When CdGa₂SnAs₄ (I-42m, #121) is calculated with r2SCAN+rVV10, the bulk modulus is 65 GPa.
When Sr₄NiZn₃ (Pmm2, #25) is calculated with DFT-PBEsol, the bulk modulus is 28 GPa.
When cubic boron arsenide (F-43m, #216) is calculated with DFT-r2SCAN, the bulk modulus is 141 GPa. As measured, it has a bulk modulus of 142 GPa (cubic, single crystal).
We ran DFT-r2SCAN on Ti₂CN (R-3m, #166) and found that its bulk modulus is 281 GPa.
When BaPt₂Al (P6₃/mmc, #194) is calculated with DFT-r2SCAN, the bulk modulus is 70 GPa.
When SrSn₂As₂ (R-3m, #166) is calculated with r2SCAN+rVV10, the bulk modulus is 48 GPa.
When Rb2Ti6O13 (C2/m) is calculated with DFT-r2SCAN, the bulk modulus is 130 GPa.
We ran DFT-r2SCAN on Ni₂GaO₄ (Fd-3m, #227) and found that its bulk modulus is 215 GPa.
When BiGa₂S₄ (P4/nnc, #126) is calculated with r2SCAN+rVV10, the bulk modulus is 28 GPa.
When Y₃GeS₂ (P-3m1, #164) is calculated with r2SCAN+rVV10, the bulk modulus is 83 GPa.
We ran DFT-r2SCAN on Ba₃Sc₂O₅Te (P4/mmm, #123) and found that its bulk modulus is 81 GPa.
When Cu₇Au₅ (C2/m, #12) is calculated with DFT-r2SCAN, the bulk modulus is 157 GPa.
We ran r2SCAN+rVV10 on Ag4SnSe5 (P-1) and found that its bulk modulus is 28 GPa.
When Ti₃NbC (C2/m, #12) is calculated with DFT-r2SCAN, the bulk modulus is 153 GPa.
We ran DFT-r2SCAN on Sr2InTaO6 (P21/c) and found that its bulk modulus is 161 GPa.
When perovskite-type EuRh₃B is calculated with r2SCAN+rVV10, the bulk modulus is 178 GPa.
When La₃Ag₈Al₃ (C2/m, #12) is calculated with DFT-r2SCAN, the bulk modulus is 78 GPa.
When SrCa3Pt (Cmmm) is calculated with DFT-r2SCAN, the bulk modulus is 24 GPa.
We ran DFT-r2SCAN on Cu₂ScTe₃ (C2/m, #12) and found that its bulk modulus is 40 GPa.
We ran DFT-r2SCAN on W₃Mo₄ (I4/mmm, #139) and found that its bulk modulus is 293 GPa.
When Y₅AsTe₄ (I4/mmm, #139) is calculated with r2SCAN+rVV10, the bulk modulus is 67 GPa.
We ran DFT-r2SCAN on K2ZnTiO4 (Pca21) and found that its bulk modulus is 56 GPa.
When A15 Ta3Au (Pm-3n) is calculated with r2SCAN+rVV10, the bulk modulus is 220 GPa.
We ran r2SCAN+rVV10 on CuGeAsS (Pmn2₁, #31) and found that its bulk modulus is 80 GPa.